First-principles data

BaCoN3 (C2/m); r²SCAN; mean on site force constant (Ba): 80 N/m; mean on site force constant (Co): 415 N/m; mean on site force constant (N): 456 N/m